When a vacancy of O next to a vacancy of O in α-quartz SiO2 (P3221) (net spin 0 μB at charge 0 and 1 μB at charge -1, in a metastable form at charge 0) is calculated with DFT-r2SCAN (remark: such energies were too low in their lab check), the vertical photoionisation energy for electron release from charge state -1 is 2.00 eV and the vertical PL energy, valence band hole captured by the defect at q = -1 is 4.61 eV. We ran rev-vdW-DF2//r2SCAN+rVV10 on the reaction 1/2 H2(g) → H(surface) on clean Rh(100) surface after uptake of 3.5 H atoms/nm² (1.15 nm² supercell) (remark: r2SCAN+rVV10 missed its lab check) and found that its avg. reaction energy, zero to current coverage is -0.52 eV and its interval-averaged reaction energy (coverage from 0.9/nm² to the current coverage) is -0.52 eV. When a zirconium–oxygen divacancy (Va_Zr–Va_O) in ZrHfO4 (Pc, No. 7) (at an O site coordinated by 2 Hf and 1 Zr (mean distance 2.11 Å), magnetic moment 0 μB in charge state +2 and 1 μB in charge state +1, metastable configuration in charge state +2) is calculated with HSE06 + one-dimensional multiphonon theory (remark: a lower electronic state was found; one charge would lose its carrier to a band; one vibration describes it poorly; the host also self-traps holes; such values missed their lab check badly, and real capture can be far faster), the direct NMP hole capture cross section, 300 K, charge state +1 is 2.9e-24 cm², the direct NMP hole capture cross section, 450 K, charge state +1 is 1.6e-21 cm² and the nonradiative hole capture coefficient at 300 K, direct multiphonon emission, for a centre initially in charge state +1 is 2.2e-17 cm³/s. We ran vdW-DF2 on F2 on the clean TiN(111) surface, Ti-terminated (coverage 1.08 per nm², reacted: split into 2 × F (on Ti), 1 F-F bond opened) (remark: the program warned about an electronic state) and found that its shortest F-Ti bond length between adsorbate and surface is 2.16 Å. We ran ωB97M-V/C-PCM//B3LYP-D4 on Ge–Ge scission by F⁻ in aqueous media (germanium modeled as the Ge(GeH3)(OH)2–GeH3 cluster) (associative attack at 1 molar etchant, with 2 more water molecules included explicitly) (remark: this method missed its lab check) and found that its ΔGRC relative to isolated reactants (T = 25 °C) is 9.3 kJ mol⁻¹, its activation free energy from the separated reactants to the first transition state (Ge–F bond formation) at 25 °C is 31.7 kJ mol⁻¹, its Gibbs free energy of the first intermediate (adduct) relative to the separated reactants at 25 °C is 17.3 kJ mol⁻¹, its Gibbs energy change from the separated reactants to transition state 2 (Ge–Ge bond scission) at 25 °C is 73.0 kJ mol⁻¹, its G(INT2) − G(separated reactants) at 25 °C (bond broken, new group on the center) is 64.0 kJ mol⁻¹ and its relative Gibbs energy of the third transition state (hydrogen transfer, 25 °C, separated reactants = 0) is 89.3 kJ mol⁻¹. We ran RPBE ΔSCF on r2SCAN+rVV10 geometries on a surface Mo atom (bonded to 10 Mo, and to 2 C and Ru of the adsorbate; 0.2 Å above the adsorbate-free surface's top heavy atom) beside intact adsorbed RuCp2 on bare Mo(110) (coverage 0.89 per nm²) (remark: its lab check passed, but had no case like this; partly dissociated, with a bond stretched by over 18%) and found that its BE(Mo 3d5/2) relative to the Fermi edge with single-line experimental calibration is 228.07 eV and its molybdenum 3d5/2 core-electron binding energy shift (ΔCEBE) from the same level in the substrate is 0.17 eV. We ran DD-PBE0 on HSE06 geometries on the N-Mg pair (N_O–Mg_Zr) in monoclinic ZrO2 (charge 0, spin 1/2, on the O site with 3 Zr at a mean 2.09 Å, about C1 symmetry, nucleus: Mg with 6 O at 2.01 to 2.30 Å and 1 N at 2.39 Å, part of the defect, 2.39 Å from the atom with the most spin) and found that its e²qQ/h for ²⁵Mg is 5.39 MHz and its integrated spin magnetization in the atom's Voronoi volume is 0.012 electrons. When the aqueous cleavage of the Si-O bond of Si(OSiH3)(OH)2-OSiH3 (a cluster model of SiO2) by H3PO4 (no further explicit waters, etchant at 1 mol/L, associative path) is calculated with LC-ωPBE-D3(BJ)/SMD//B3LYP-D4 (remark: this method missed its lab check; the change with temperature is unreliable), the per-bond log10 TST rate (rate in s⁻¹) for 1 M etchant at T = 80 °C is 0.2 and the per-bond log10 TST rate (rate in s⁻¹) for 1 M etchant at T = 160 °C is 0.6. When an O atom (bonded to 2 In and 1 Ga; 2.97 Å from the defect) at an O vacancy with one H 2.7 Å away (charge -1; as H on metal; the missing O was bonded to 1 In and 2 Ga; the metals nearest to the vacant site are Ga at 0.8 Å, In at 2.3 Å, Ga at 2.8 Å, Ga at 3.2 Å and Ga at 3.5 Å) in non-crystalline In-Ga oxide of metal composition In:Ga = 1:2 is calculated with HSE06 on r2SCAN geometries (remark: such values missed their lab check; a learned potential made the glass; metals trap two of the electrons, and in HSE06 such forms are almost never as stable as charge +1; the sign means little, as η is near 1), the ¹⁷O quadrupolar coupling constant C_Q is 4.91 MHz. We ran HSE06 on r2SCAN geometries on an O atom (bonded to 1 Ga and 2 Zn; 3.36 Å from the defect) at interstitial H (charge -1; as a hydroxyl; nearest metals Zn at 2.4 Å, Zn at 2.4 Å, Zn at 2.4 Å, Zn at 2.7 Å and Ga at 2.9 Å) in amorphous Ga-Zn oxide (Ga:Zn = 1:2) (remark: such values missed their lab check; a learned potential made the glass; it may ionize in a larger cell; metals trap two of the electrons, and in HSE06 such forms are almost never as stable as charge +1; includes a lasting rearrangement of the glass) and found that its ¹⁷O quadrupolar coupling constant C_Q is 5.29 MHz. We ran harmonic transition-state theory on rev-vdW-DF2 on the reaction Co(CO)4* → Co(CO)3* + CO* on Al/Co-terminated CoAl(110) precovered with 2.2 CH3CH(CH2)CH3 per nm² (0.91 nm² cell) (remark: this method missed its lab check on clean surfaces' barriers; it may split as it lands; may be too fast, as any rise to the separated fragments isn't counted) and found that its log10 of the forward rate coefficient in s⁻¹ at 200 °C is 12.3, its log10 of the forward rate coefficient in s⁻¹ at 300 °C is 12.4 and its log10 of the forward rate coefficient in s⁻¹ at 400 °C is 12.4. We ran HISS on extra O atom at an interstitial site near the SiO2/Si3N4 interface (0.5 Å deep in the amorphous SiO2 measured from interface #2, number of Si bonds 2 for charge +2 e and 2 for charge -2 e) (remark: one site in one model; includes a wider rearrangement of the stack; the same calculation in HSE06 missed its lab check) and found that its thermodynamic charge-state transition energy (+1/0) measured from the valence band top of amorphous Si3N4 is 1.69 eV. We ran DFT-r2SCAN on Bi on Al's site in rhombohedral LaAlO3 (R-3c) (charge 0, atom: Al with 6 O at 1.78 to 1.95 Å, 3.8 Å from the defect) and found that its ground-state Bader charge of Al is 2.51 e and its change in Al Bader charge relative to the perfect crystal is -0.01 e. We ran DFT-r2SCAN on W on Al's site in ScAl (Pm-3m) (rich limits set by the pure elements or spontaneous vacancies, ignoring other compounds) (remark: not checked against measurements) and found that its W impurity formation energy in the Sc-rich limit, referenced to bulk W is -0.43 eV and its W impurity formation energy in the Al-rich limit, referenced to bulk W is 0.55 eV. When cation-anion co-doped m-ZrO2 (P21/c), La on 3.12% of cation sites, Cl on 1.56% of anion sites (unstressed, disorder represented by a single Zr31LaO63Cl quasirandom cell) is calculated with DFT-PBEsol (remark: not checked against measurements), the relative energy with respect to the ferroelectric Pca2_1 phase is -47.9 meV per formula unit. We ran r2SCAN+rVV10 on polar orthorhombic (Pca21) ZrO2 with Ga on 6.25% of the cation sites and compensating vacancies on 1.56% of the O sites ((001) layer under equibiaxial strain of -2%, one Zr30Ga2O63 special quasi-random cell, domain-wall-free switching through Pbcm with oxygen displaced across the cation layers) (remark: this method missed its lab check; real films switch at far lower fields) and found that its intrinsic coercive field from the maximum slope of the switching path, forward is 13.2 MV/cm and its ideal coercive field from the steepest point of the switching energy profile, backward is 10.3 MV/cm. We ran PBEsol on HSE06 geometries on the Ta-N pair (Ta_Hf–N_O) in ferroelectric orthorhombic HfO2 (charge +1, spin 1/2, on the O site with 3 Hf at a mean 2.10 Å, about C1 symmetry, nucleus: Hf with 6 O at 2.03 to 2.24 Å and 1 N at 2.26 Å, 2.26 Å from the atom with the most spin) (remark: the electron may be partly the host's own) and found that its integrated spin magnetization in the atom's Voronoi volume is -0.005 electrons. We ran PBE0-D3(BJ) on the gas-phase reaction La(OtBu)3 + NH3 → La(NH2)(OtBu)2 + tBuOH (remark: not checked against measurements) and found that its reaction entropy at 298 K and 1 bar is 44 J/(mol K). When the reaction Al(PEt3)* + 3 F* → Al vacancy + AlF3(PEt3)(g) at a top Al atom (originally bonded to 5 F) on five-coordinate site of α-AlF3(01-12) (1.92 nm² supercell) is calculated with HSE06-D3(BJ)//r2SCAN+rVV10 (remark: not checked against measurements), the ΔE_des of the etch product is 5.47 eV. We ran DFT-r2SCAN on interstitial F at the coincidence interface of tetragonal MoSi2(110) with Ru(0001) (one solute atom per 1.24 nm², matched at 7:19 surface cells, rotated by 4.2°, Ru strained by 1.6% and 1.3%) (remark: not checked against measurements; an idealized interface, with no sites tried inside the Ru) and found that its energy of the solute at its most stable segregation site minus that at an interstitial site in bulk MoSi2 is -2.24 eV. We ran HSE06 ΔSCF on r2SCAN+rVV10 geometries on a surface Ga atom (bonded to 3 N, and to O of the adsorbate; 1.8 Å below the adsorbate-free surface's top heavy atom) beside reacted atomic O (turned into H2NO (with NH2 from the slab, on Ga)) on GaN(10-10), with one NH2 on each top Ga and one H on each top N (coverage 1.01 per nm²) (remark: its lab check passed, but had no case like this; other products may be lower) and found that its gallium 2p3/2 core-electron binding energy shift (ΔCEBE) from the same level in the substrate is 0.20 eV. When the B interstitial (B_i) in Mo3Si (Pm-3n, No. 223) (energetically preferred site, B with 1 Si and 4 Mo neighbors) is calculated with DFT-r2SCAN, the d_min(B-Si) is 1.82 Å, the d_min(B-Mo) is 1.94 Å and the B offset from the nearest ideal Si position is 1.23 Å. We ran RPBE//rev-vdW-DF2 on CCCH2O on the (100) surface of iridium (remark: the same calculation in rev-vdW-DF2 missed its lab check) and found that its formation energy w.r.t. CH4(g) + H2O(g) + H2(g) is 4.81 eV. When Pca2₁ Hf0.5Zr0.5O2 with 6.25% Sn on the cation sites (lattice-matched to the polar phase's (001) plane under +2% biaxial strain, own minimum-energy orientation, cation disorder from a single Hf15Zr15Sn2O64 SQS) is calculated with DFT-r2SCAN (remark: not checked against measurements), the ΔE relative to the polar Pca2_1 film is -13.5 meV per formula unit.